Simulation summary

Ti at the Σ11 (332)[1$\bar{1}$0] STGB in bcc Mo, one solute atom per 0.93 nm² by r2SCAN meta-GGA (remark: not checked against measurements) => surface binding energy of the solute relative to a substitutional site in bulk Mo, negative for binding, for the site inherited from the cleaved boundary 0.05 eV